GGA-PBE run on Co₃NiSi₈ (R3̄m), P = 5 GPa finished: density of states within about 0.4 eV of the Fermi energy = 0.264 states/eV per atom